Calculated properties

[PET-OMAD-S (machine-learned potential)] W(3 1 1) slab, 6.7 Å film: surface energy = 3.97 J/m²; vs observed: W (Im-3m): mean surface energy = 2.8 J/m² (crystal-vapor)
[GGA-PBE] CuZnO₂ in P4̄m2, #115: unit-cell edge length a = 3.198 Å, c-axis length = 4.708 Å